Computed values

With r2SCAN meta-GGA, we obtain for GaAl5P3As3 in P3m1 (-2% biaxial strain in the (0001) plane) a lattice constant a of 3.863 Å, a lattice constant c of 19.50 Å, a density of 3.442 g/cm³, a mean distance to the nearest neighbour of 2.379 Å, a shortest distance from Al to its first shell of neighbours of 2.366 Å and a longest distance from Al to its first shell of neighbours of 2.450 Å. Calculations on SnSi$_{2}$O$_{6}$ in C222 with DFT (PBE) yield a mean electron mass of 0.64 electron masses. With DFT-LDA, we obtain for titanium monosilicide in Cmmm (Cmmm symmetry prior to relaxation) a theoretical band gap of 0.0 eV. In experiments on TiSi (Pnma), the band gap is 0 eV (metallic, no gap). Calculations on Bi$_{2}$LaLi$_{3}$ in P$\bar{3}$m1 (+2% biaxial strain in (0001), no Poisson relaxation) with r²SCAN0 yield a theoretical smallest direct gap of 1.917 eV.